| formula | symmetry | case | theory | band gap used in the calculation (HSE06 with spin-orbit coupling) [eV] |
|---|---|---|---|---|
| NaGe3P3 | Pmc21 | temperature: 300, bands: hse06, carriers: holes, doping: 19 | r²SCAN's bands fitted to HSE06's (with spin-orbit coupling) | 2.01 |